First-principles data

Formula	Space group	Theory	Remark	Energy of mixing ΔE$_{mix}$ (reference states: Pt$_{6}$Ge$_{2}$Si and Pt$_{6}$Ta$_{2}$Si, both in space group P$\bar{6}$) [meV/atom]
hexagonal Pt$_{6}$TaGeSi	P$\bar{6}$	r2SCAN meta-GGA	doubtful: it includes the strain energy of another functional's geometry	39.83